Computed values

Si(100)-(2×1), with one NH2 and one H on each dimer, and every NH2 on the same side of the row, etch step (*Si)2(*SiH)Si(NH2) + H2O(g) + H2O(g) → (*Si)2Si(NH2)(OH) + *SiH2 + H2O(g) (H2O breaking the Si-Si dimer bond, with a second H2O as the proton's relay), 1.18 nm² cell by r²SCAN+rVV10 => dipole moment change Δμ_z per cell (z pointing out of the surface, after minus before the step, any volatile product removed) 0.06 e Å
amorphous SiO2 terminated by -OSi(CH₃)₃ at 2.1 nm⁻² and -OH at 2.1 nm⁻², etch step (*O)3Si(OSi(CH3)3) + HF(g) + H2O(g) → (*O)2SiF(OSi(CH3)3) + *OH + H2O(g) (HF breaking the Si-O back bond, with H2O as the proton's relay), initial d(Si-O) = 1.59, 1.61, 1.65, 1.65 Å at the reacting Si, 1.61 Å bond broken, cell area 1.45 nm² by r²SCAN+rVV10 (remark: one patch of a glass that a learned potential made; one site of one small amorphous model) => dipole moment change Δμ_z per cell (z pointing out of the surface, after minus before the step, any volatile product removed) 0.09 e Å